[optB86b-vdW] wurtz-stannite Cu2HgSiSe4, Bi-on-Cu substitution (BiCu), site fraction 1/8 (remark: doubtful: it includes the strain energy of another functional's geometry): substitution energy = 1.7 eV
[vdW-DF-cx] Sr3In11 (C2/m), La substituting for Sr (12-fold site), 1 in 6 (remark: doubtful: it includes the strain energy of another functional's geometry): substitution energy = 0.1 eV
[rev-vdW-DF2] zinc-blende AlAs (F-43m), Bi substituting for As, 1 in 27: substitution energy = 1.6 eV
[HSE06] BaHfS3 (Cmmm), V substituting for Hf, 1 in 6 (remark: doubtful: it includes the strain energy of another functional's geometry): substitution energy = 2.7 eV
[vdW-DF] Zr3Zn3N (Fd-3m), Si-on-Zn substitution (SiZn) (12-fold site), site fraction 1/12 (remark: doubtful: it includes the strain energy of another functional's geometry): substitution energy = -0.2 eV
[r²SCAN] Nb5Ru (C2/m), Sc-on-Nb substitution (ScNb) (site 1 of 3), site fraction 1/20: substitution energy = 0.1 eV
[MACE-MPA-0 (machine-learned potential)] La3Ga3Al8 (Immm), Hg-on-Ga substitution (HgGa) (10-fold site), site fraction 1/9: substitution energy = 0.2 eV
[GGA-PBEsol] Zr2NiSi2 (C2/m), Sb-on-Si substitution (SbSi) (4-fold site), site fraction 1/12: substitution energy = 1.2 eV
[HSE06] V2NAs (P63/mmc), Nb substituting for V, 1 in 16: substitution energy = 0.1 eV
[r²SCAN] Ti3Pt2Si3 (Cmcm), Ta-on-Ti substitution (TaTi) (15-fold site), site fraction 1/18: substitution energy = 0.6 eV
[r2SCAN+SOC] Heusler ScPd2Al (Fm-3m), Ga substituting for Al, 1 in 8: substitution energy = 0.3 eV
[vdW-DF2] Hf3Cu4Si2 (P-62m), Ag substituting for Cu (12-fold site), 1 in 12 (remark: doubtful: it includes the strain energy of another functional's geometry): substitution energy = 0.8 eV